monoclinic BaSrMgSi2O7 (P2_1), 300 K; r2SCAN; lattice thermal conductivity (a) 1.9 W/(m K); lattice thermal conductivity (b) 3.1 W/(m K); lattice thermal conductivity (c) 3.1 W/(m K)
Sr2CaUO6 (P21/c), electrons; HSE06 + spin-orbit coupling (remark: The electrons are so heavy that they may hop rather than move in bands, which the calculation assumes); Seebeck coefficient at 600 K (doping 1e+18 per cm³) -808 μV/K; Seebeck coefficient at 600 K (doping 1e+19 per cm³) -609 μV/K; Seebeck coefficient at 600 K (doping 1e+20 per cm³) -410 μV/K; Seebeck coefficient at 600 K (doping 1e+21 per cm³) -206 μV/K